Computed values

| formula | symmetry | theory | result | experimental value |
|---|---|---|---|---|
| Zr2AlSi | Amm2 | r²SCAN | ⟨γ⟩_Wulff 1.90 J/m2; Wulff area ratio A_{hkl}/A_total for the dominant form 53 %; flatness of the minimum-surface-energy crystal shape 1.1; equilibrium crystal shape (ECS) elongation 1; sphericity of the equilibrium crystal shape 0.93; formation energy of a 5 nm nanoparticle -0.496 eV/atom | - |
| MnHg₂Cs₃Cl₉ | P-3m1 | r2SCAN+rVV10 | max. atomic moment 4.36 μB; magnetization 0.00 T; energetic preference for ferromagnetism over the lowest-lying alternative ordering -20 meV per magnetic atom | - |
| gallium orthoarsenate | C222₁ | HSE | E_f -1.58 eV/atom | GaAsO4 (P3121): formation enthalpy -240.6 kcal/mol (298 K) |
| ordered Mg₀.₂Cd₀.₈O | P3m1 | r2SCAN+rVV10 | E_f -1.51 eV/atom | - |